Simulation summary

| Crystal | System | Method | Remark | Log10 of the equilibrium fractional coverage by the intact molecule, ignoring reactions (250 °C) |
|---|---|---|---|---|
| amorphous SiO$_2$ film surface with an areal OH density of 4.1/nm² | (ethylcyclopentadienyl)(pyrrolyl)ruthenium adsorbed, 1.45 nm² cell, gas at 10 Pa | transition-state theory on HSE06-D3(BJ)//r²SCAN+rVV10 | not checked against measurements; one patch of a glass that a learned potential made; the slab has a lower form | -0.2 |